First-principles data

| crystal | case | method | remark | result |
|---|---|---|---|---|
| a 6-atom Re cluster on Si(111), with one CH3 on each top Si atom | lowest form found, unreacted with the surface | HSE06+D3(BJ)//r2SCAN+rVV10 | the same calculation in r2SCAN+rVV10 missed its lab check; rests on an intact structure that is metastable against reacting with the surface | binding energy per atom against isolated adatoms (positive if bound) 3.43 eV; energy to split into adsorbed clusters of 4 and 2 atoms 8.81 eV |
| 2-atom tantalum cluster supported on bare β-Si3N4(0001) | lowest form found, unreacted with the surface | DFT (PBEsol) | the same calculation in r2SCAN+rVV10 missed its lab check; the intact adatom is only metastable; the surface is metastable, as it has a lower form; the flat form isn't level | binding energy per atom against isolated adatoms (positive if bound) -0.73 eV; energy to detach one atom as an isolated adatom -1.45 eV |
| Bi_5 on clean TaC(100) | lowest form found, unreacted with the surface | r2SCAN+rVV10 | this method missed its lab check | binding energy per atom against isolated adatoms (positive if bound) -0.18 eV; energy to detach one atom as an isolated adatom -0.10 eV; binding energy per atom against free atoms (positive if bound) 2.74 eV; energy to split into adsorbed clusters of 3 and 2 atoms 0.12 eV |
| Fe_5 on O-terminated TiN(111), O filling every site of the next N layer | lowest form found, unreacted with the surface | r2SCAN+rVV10 | this method missed its lab check; a larger cell may hold a lower, longer shape; an idealized termination | binding energy per atom against isolated adatoms (positive if bound) 0.23 eV; energy to detach one atom as an isolated adatom 0.48 eV; energy per atom relative to the bulk metal 1.74 eV; binding energy per atom against free atoms (positive if bound) 3.14 eV |
| Mg_3 on clean TiC(100) | lowest form found, unreacted with the surface | DFT (PBEsol) | the same calculation in r2SCAN+rVV10 missed its lab check | binding energy per atom against isolated adatoms (positive if bound) 0.48 eV; energy to detach one atom as an isolated adatom 0.72 eV; energy per atom relative to the bulk metal 0.26 eV; binding energy per atom against free atoms (positive if bound) 1.45 eV |
| a 4-atom Mn cluster on α-cristobalite SiO2(101) with 2.4 OSiMe3 and 2.4 OH per nm² | lowest form found, unreacted with the surface | HSE06+D3(BJ)//r2SCAN+rVV10 | the same calculation in r2SCAN+rVV10 missed its lab check; an atom lies within the surface; may include a change of the surface itself; includes the cost of raising sunken adatoms to the surface; rests on an intact structure that is metastable against reacting with the surface; its magnetic state differs between methods | binding energy per atom against isolated adatoms (positive if bound) 0.38 eV |